Ru-doped Σ7 (321)[-111] symmetric tilt grain boundary of fcc Rh, substitutional at Rh site, 1.23 solute atoms/nm²
functional: DFT (r2SCAN)
shortest Ru-Rh contact: 2.46 angstrom
Bader charge q<sub>B</sub> of the Ru impurity: 0.24 e
expansion normal to the boundary relative to the clean boundary: 0.00 angstrom